DFT results

Formula & Space group & Case & measured & Functional & Result \\
\hline
hexagonal Fe3Co9Si4 & P63/mmc & - & - & r²SCAN & ρ_calc 7.76 g/cc; E_hull (compound itself excluded from the hull) 211 meV atom⁻¹; atomization energy per atom 4.87 eV/atom; total density of states (TDOS) at E_F 0.45 per eV per atom \\
tetragonal Pt5AlI2 & I4/mmm & - & - & r²SCAN+D4 & ρ_calc 12.91 g/cc; E_hull (compound itself excluded from the hull) 142 meV atom⁻¹; total density of states (TDOS) at E_F 0.40 per eV per atom \\
hexagonal CeC & P63mc & spin-paired calculation & CeC (phase not stated): density 7.483 g/cm³ (X-ray) & r²SCAN & ρ_calc 6.18 g/cc; atomization energy per atom 5.89 eV/atom \\
Sb4TeSe5 & P21/m & - & - & r²SCAN+rVV10 & ρ_calc 5.81 g/cc; E_hull (compound itself excluded from the hull) 14 meV atom⁻¹; atomization energy per atom 2.97 eV/atom \\